Computed values

[RPBE] Cd1 S2 Zn1 (P-4m2): effective mass of electrons = 0.15 m₀